a-SiO2 slab with 4.1 surface OH per nm², tetrakis(dimethylamido)hafnium adsorbed on a full inhibitor layer of trimethoxy(propyl)silane (bound by Si(nPr)(OMe)3 + H* → SiC5H13O2* + CH4O; 2.8 per nm²), less one molecule per cell,, 1.45 nm² surface unit cell, gas-phase pressure of 10 Pa; transition-state theory on optB88-vdW//r2SCAN+rVV10 (remark: not checked against measurements; one patch of a glass that a learned potential made; the slab has a lower form; with estimated vibrations); log10 θeq of the intact molecule at 250 °C, neglecting reactions -4.1
Ru(0001) (clean surface), (benzene)(1,3-cyclohexadiene)ruthenium adsorbed, 1.01 nm² surface unit cell, gas-phase pressure of 10 Pa; transition-state theory on r2SCAN+rVV10 (remark: crowded by its periodic images; the adsorbed molecule has a nearly broken bond); log10 θeq of the intact molecule at 250 °C, neglecting reactions 0.0
amorphous Si3N4 surface with 4.3 NH2 nm⁻² and 4.3 NH nm⁻², H2O adsorbed on a full inhibitor layer of hexafluoroacetylacetone (enol) (bound by Hhfac + NH2* → C5HO2F6* + NH3; 1.7 per nm²), 1.16 nm² surface unit cell, gas-phase pressure of 10 Pa; transition-state theory on rev-vdW-DF2//r2SCAN+rVV10 (remark: r2SCAN+rVV10 missed its lab check on layers' densities and losses; one patch of a glass that a learned potential made; the slab has a lower form); log10 θeq of the intact molecule at 250 °C, neglecting reactions -8.6
clean TiN(100) surface, (1-ethyl-1,4-cyclohexadiene)(ethylbenzene)ruthenium adsorbed, 1.16 nm² surface unit cell, gas-phase pressure of 10 Pa; transition-state theory on r2SCAN+rVV10 (remark: not checked against measurements; a lower, reacted state exists; crowded by its periodic images); log10 θeq of the intact molecule at 250 °C, neglecting reactions -2.8
a-Al2O3 slab with 7.2 surface OH per nm², TiCl4 adsorbed, 1.11 nm² surface unit cell, gas-phase pressure of 10 Pa; transition-state theory on r2SCAN+rVV10 (remark: not checked against measurements; one patch of a glass that a learned potential made; the slab has a lower form); log10 θeq of the intact molecule at 250 °C, neglecting reactions -0.1
a-HfO2 slab with 6.7 surface OH per nm², tetrakis(dimethylamido)hafnium adsorbed on a full inhibitor layer of methanethiol (bound by MeSH + OH* → CH3S* + H2O; 3.3 per nm²), less one molecule per cell,, 1.19 nm² surface unit cell, gas-phase pressure of 10 Pa; transition-state theory on rev-vdW-DF2//r2SCAN+rVV10 (remark: not checked against measurements; one patch of a glass that a learned potential made; with estimated vibrations); log10 θeq of the intact molecule at 250 °C, neglecting reactions -5.5
bare W(110), tetrakis(dimethylamido)molybdenum adsorbed on a full inhibitor layer of bis(dimethylamino)dimethylsilane (bound by SiMe2(NMe2)2 → SiC4H12N* + C2H6N*; 1.3 per nm²), less one molecule per cell,, 1.48 nm² cell, gas at 10 Pa; transition-state theory on rev-vdW-DF2//r2SCAN+rVV10 (remark: not checked against measurements; the inhibitors move aside, over an unknown barrier; with estimated vibrations); log10 θeq of the intact molecule at 250 °C, neglecting reactions 0.0
a-TiO2 slab with 4.1 surface OH per nm², tetrakis(dimethylamido)hafnium adsorbed on a full inhibitor layer of trimethoxy(propyl)silane (bound by Si(nPr)(OMe)3 + H* → SiC5H13O2* + CH4O; 2.0 per nm²), less one molecule per cell,, 1.46 nm² surface unit cell, gas-phase pressure of 10 Pa; transition-state theory on optB88-vdW//r2SCAN+rVV10 (remark: not checked against measurements; one patch of a glass that a learned potential made; with estimated vibrations); log10 θeq of the intact molecule at 250 °C, neglecting reactions -3.9
Cu(111) (clean surface), pentakis(dimethylamido)tantalum adsorbed on a full inhibitor layer of acetylacetone (enol) (bound by Hacac → C5H7O2* + ½ H2; 2.7 per nm²), 1.48 nm² surface unit cell, gas-phase pressure of 10 Pa; transition-state theory on optB88-vdW//r2SCAN+rVV10 (remark: not checked against measurements; with estimated vibrations); log10 θeq of the intact molecule at 250 °C, neglecting reactions -8.2
Co(0001) (clean surface), HfCl4 adsorbed on a full inhibitor layer of ethanol (bound by EtOH → C2H5O* + ½ H2; 5.4 per nm²), less one molecule per cell,, 1.47 nm² surface unit cell, gas-phase pressure of 10 Pa; transition-state theory on optB88-vdW//r2SCAN+rVV10 (remark: not checked against measurements; it binds more strongly between the inhibitors; rates may be too high at low temperature; the reference layer relaxed to a lower form; with estimated vibrations); log10 θeq of the intact molecule at 250 °C, neglecting reactions -9.1